First-principles data

[r²SCAN+rVV10] one Cd atom on free-standing monolayer h-BN with a 21.8° tilt boundary of pentagons and heptagons, with N-N bonds, at the transition state for passing through: deformation energy of the sheet = 8.51 eV
[r²SCAN+rVV10] one K atom on free-standing monolayer 1H-MoSe2 with a vacancy of one Mo and three of its Se neighbours (cut from the upper face), at the transition state for passing through: deformation energy of the sheet = 1.95 eV
[r²SCAN+rVV10] one cesium atom on free-standing monolayer 1H-MoSe2 with a vacancy of one molybdenum and all its six selenium neighbours, at the saddle point for penetration through the sheet: deformation energy of the sheet = 0.26 eV
[r²SCAN+rVV10] one Se atom on free-standing single-layer 1H-MoS2 bearing one top-face O-for-S substitution, at the transition state for permeation (remark: bonds of the sheet break open; new bonds form within the sheet): deformation energy of the sheet = 7.41 eV, net spin moment = 0.00 μB
[r²SCAN+rVV10] one yttrium atom on an unsupported InSe monolayer with one selenium vacancy on the upper side, at the saddle point for penetration through the sheet: deformation energy of the sheet = 3.16 eV